Formula	Case	Functional	Remark	IR intensity per cell with the field normal to the surface [km/mol]
adsorbate-free Si(001)-(2x1)	band of the As-H stretch of AsH2 bonded to Si (the lower in wavenumber of 2 such; one mode per cell) at the reacting site after the step AsH3(g) → AsH2* + H* (at neighbouring atoms of two dimers in one row (bare Si and bare Ge)), simulation cell of 2.4 nm²	rev-vdW-DF2	not checked against measurements; the product may have lower forms	0.9